Calculations on W migration by the interstitial mechanism in V2AlC (P63/mmc) with optB86b-vdW on r2SCAN geometries (remark: not checked against measurements; a structure wasn't relaxed in its final electronic state) yield a migration barrier within the (001) plane of 1.05 eV, an upper bound on the migration barrier for three-dimensional diffusion of 4.42 eV, a formation energy of the highest transition state for W migration, referenced to bulk W of 5.59 eV, an energy cost of the true interstitial over the most stable form, where it replaces a host atom on its site of 0.32 eV and an activation energy for migration as a true interstitial, with no stop on a host atom's site of 0.93 eV. Calculations on the 19 non-hydroxyl O atoms (those within 4 Å of the defect) at an O vacancy holding two H (charge +2; as one H on metal and a hydroxyl; the missing O was bonded to 2 Ga and 1 Zn; nearest metals Ga at 1.5 Å, Zn at 2.4 Å, Ga at 2.5 Å, Zn at 3.1 Å and Zn at 3.3 Å) in amorphous Ga-Zn oxide (Ga:Zn = 1:1) with DFT-r2SCAN (remark: not checked against measurements; a learned potential made the glass; without the cell's charged background, about 0.2 eV higher per unit of positive charge) yield an average initial-state O 1s core-level binding energy shift relative to the same atoms in the defect-free structure of 0.25 eV. Calculations on the Mn-Si complex formed by replacing two Cu atoms with one Mn and one Si in Cu (Fm-3m) (108-site supercell, 4.40 Å apart, on lattice sites 4.37 Å apart, sharing 2 host neighbours) with DFT-r2SCAN yield a magnetic moment on the Mn atom of 3.92 μB and a magnetic moment on the Si atom of 0.00 μB. Calculations on the aqueous Ge(OH)3-OGe(OH)3 + F⁻ reaction (Ge–O cleavage, GeO2 cluster model) (no further explicit waters, etchant at 1 mol/L, associative path) with ωB97M-V/C-PCM//B3LYP-D4 (remark: this method missed its lab check; the change with temperature is unreliable; the vibrations don't confirm a saddle; with so few waters the barrier may be far off) yield a per-bond log10 TST rate (rate in s⁻¹) for 1 M etchant at T = 80 °C of 3.5. With HSE06-D3(BJ)//r2SCAN+rVV10, we obtain for the etch step (*Si)2(*SiH)SnH + H(g) → (*Si)2SnH2 + *SiH• (H• breaking the Sn-Si dimer bond, from the Sn side; Sn in place of the reacting Si atom) on H-terminated Si(100)-(2×1) (one H per dimer atom) (1.18 nm² cell) (remark: not checked against measurements) a ΔE_rxn from isolated reactants to product of -0.93 eV. With DFT-PBEsol, we obtain for Si-doped Ir(111)/bcc Ta(110) coincidence interface (one solute atom per 0.77 nm², matched at 6:5 surface cells, rotated by 19.5°, Ta strained by 0.8% and -1.3%) (remark: not checked against measurements; an idealized interface, with no sites tried inside the Ta) an E_seg at the most favorable segregation site, relative to a substitutional site in bulk Ir (negative if bound) of -0.24 eV. Calculations on a surface Ti atom (bonded to H and 9 Ti; 0.1 Å below the adsorbate-free surface's top heavy atom) beside reacted iPrOH (split into C3H7O (on Ti) and H (on Ti)) on uncovered (0001) face of titanium (coverage 0.84 per nm²) with PBEsol ΔSCF on r2SCAN+rVV10 geometries (remark: its lab check passed, but had no case like this; other products may be lower) yield a Ti 2p3/2 BE (vs. EF, one-point calibration to experiment) of 453.62 eV and an EB(Ti 2p3/2) − EB(substrate Ti 2p3/2) of -0.11 eV. With PW6B95-D3(BJ)//ωB97X-D3(BJ), we obtain for the reactant complex of the gas-phase oxidative addition Ir(MeCp) + HBr → IrH(MeCp)Br (triplet) (remark: not checked against measurements; strong spin-orbit coupling is left out) a H_rel (298 K, separated reactants as zero) of -94.1 kJ mol⁻¹. Calculations on the reaction Zr* + 4 F* + 2 CO(g) → Zr vacancy + ZrF4(CO)2(g) at a top Zr atom (originally bonded to 6 F; already out on the surface, 6.4 Å from its lattice site) on fluorinated (-111) facet of m-ZrO2 carrying 18.0 F per square nanometre (in a rebuilt form of the surface, 1.33 nm² cell) with RPBE//r2SCAN+rVV10 (remark: not checked against measurements; the surface has many rebuilt forms, and lower ones may exist; the surface is metastable, as it has a lower form) yield a net reaction energy per atom removed of 0.76 eV. Calculations on the second transition state (TS2) on the pathway in which HF2⁻ attacks Ge(OH)-OGeOH (a cluster representing GeO) in water and breaks its Ge–O bond (3 further explicit waters, etchant at 1 mol/L, associative path; at this point: H transfer) with ωB97M-V/SMD//B3LYP-D4 yield a Ge–O(leaving group) Wiberg bond index of 0.56, an IAO-derived charge of the germanium center of 0.84 e and an IAO charge on the leaving O of -0.82 e. Calculations on Ga_Zn-doped Zn2SnO4 (P4122) at 6.25% site fraction, 1.5×10²¹ Ga/cm³ (periodic array of neutral dopants, site beside 6 O, at the undoped r2SCAN lattice, site symmetry 2, no spin-orbit coupling) with LAK on r2SCAN geometries (remark: not checked against measurements; another form is close in energy, and other methods may prefer it) yield a Fermi-surface band velocity as a fraction of the undoped band's, corrected for folding by the dopant superlattice of 1, a Fermi-surface spectral weight of the unfolded band of 99 %, a Ga-derived fraction of the band at the Fermi level EF of 1.9 % and a site-projected band weight at the Fermi surface (replaced atom, before doping) of 1.1 %. With r2SCAN+rVV10, we obtain for (CH3)3SiCl adsorbed on the clean ZrN(100) surface (coverage 0.73 per nm², intact) (remark: the program warned about an electronic state; at best metastable, as a reacted form is lower in r2SCAN+rVV10) an E_def,surf of 0.02 eV, a deformation energy of the adsorbate of 0.09 eV, an adsorbate-surface interaction energy relative to the deformed fragments of -0.95 eV and a nonlocal dispersion contribution to the adsorption energy of -0.44 eV.